Crystal & Space group & System & Method & Remark & Result \\
\hline
trigonal As4In6PSb & P3m1 & - & PET-MAD-S 1.6 (machine-learned potential) & without LO-TO splitting & highest phonon wavenumber at q = 0 (without LO–TO splitting) 302 cm-1 \\
Zr4BiAs3Se4 & Cm & - & r2SCAN & - & average distance between As and its 6 nearest neighbours 2.809 angstrom; average distance between Bi and its 6 nearest neighbours 2.935 angstrom \\
trigonal ordered In0.5Ga0.5Te & P3m1 & -2.4% (0001) biaxial strain & PET-OMat-S+D3(BJ) (machine-learned potential) & without LO-TO splitting & highest phonon wavenumber at q = 0 (without LO–TO splitting) 247 cm-1 \\
tetragonal GaRh2Ti & I4/mmm & - & PET-OMat-S (machine-learned potential) & - & bulk modulus K 194 GPa \\
tetragonal ordered InP0.2As0.8 & I-4m2 & +1.2% (001) biaxial strain & SOGGA11 & - & lowest optical phonon frequency at Γ (imaginary shown as negative) 19.10 cm-1 \\
CdZnAl4O8 & F-43m & - & LDA & - & atomic volume 9.8 Å³/atom \\
orthorhombic CGe2SiSn4 & Amm2 & uniaxial [100] strain of -0.8% & r2SCAN+D3(BJ)-ATM & - & N(E) within ~0.2 eV of E_F 0.143 states/eV per atom; strain energy per atom 0.444 meV atom⁻¹; tension-positive uniaxial stress -0.646 GPa \\
Ba2ZnF6 & P-3m1 & -1.5% uniaxial strain along [0001] & r2SCAN & - & strain energy per atom 0.901 meV atom⁻¹; tension-positive uniaxial stress -1.335 GPa \\
orthorhombic N2ScTi2 & Immm & - & PBEsol+DMFT & - & calculated band gap 0.00 eV \\
rhombohedral HfLa2MgO6 & R-3 & - & r2SCAN & - & lowest optical phonon frequency at Γ (imaginary shown as negative) -42.82 cm-1 \\
cubic AsPdSc & F-43m & - & WC & - & atomic volume 18.6 Å³/atom \\
tetragonal AlCuV & P4/nmm & - & r2SCAN & - & N(E) within ~0.4 eV of E_F 0.529 states/eV per atom \\
InAlBP3 & Pmn21 & - & r2SCAN & - & atomic volume 18.7 Å³/atom \\
orthorhombic AlRhRu & Cmcm & lattice parameters set to RuCoAl values & HSE06 & - & calculated band gap 0.00 eV \\
rhombohedral Cl2F2La2Se & R-3m & - & rVV10 & - & ΔE_f -3.17 eV per atom \\
triclinic O6TaVZn & P1 & - & AM05 & doubtful: it includes the strain energy of another functional's geometry & energy of mixing ΔE_mix (reference states: ZnV2O6 and ZnTa2O6, both in space group C2) 36.65 meV atom⁻¹ \\
orthorhombic AlAuGa2Ir2Ti3 & Amm2 & - & SOGGA11 & - & ΔE_f -0.75 eV per atom \\
trigonal MgS3Zn2 & P3m1 & at 2 gigapascals & r2SCAN & - & atomic volume 20.0 Å³/atom \\
monoclinic Al4GaN3Sb2 & C2 & - & PBEsol & without LO-TO splitting & highest phonon wavenumber at q = 0 (without LO–TO splitting) 743 cm-1 \\
trigonal Au2LaP2Sr & P-3m1 & -3.6% strain along the [11-20] axis, no transverse cell relaxation & r2SCAN & without LO-TO splitting & highest phonon wavenumber at q = 0 (without LO–TO splitting) 277 cm-1 \\
monoclinic Se3Ti & P21/m & - & r2SCAN+D3(BJ) & - & atomic volume 21.6 Å³/atom \\
monoclinic ordered Sn0.5Si0.5PbO4 & C2/m & - & r2SCAN & - & ΔE_f -1.58 eV per atom \\
hexagonal BrHIY & P63mc & +2% strain along the [0001] axis, no transverse cell relaxation & rVV10 & - & strain energy per atom 1.000 meV atom⁻¹; tension-positive uniaxial stress 0.617 GPa \\
cubic CoCr2 & Fd-3m & -1% (111) biaxial strain & r2SCAN & - & lowest optical phonon frequency at Γ (imaginary shown as negative) 139.3 cm-1 \\